DFT results

Calculations on Hf2Zr2Hg2C3 [P-3m1] with DFT (PBEsol) yield a density of 11.59 g/cm³, an energy above competing phases of -7 meV/atom and a states at Fermi level of 0.20 per eV per atom.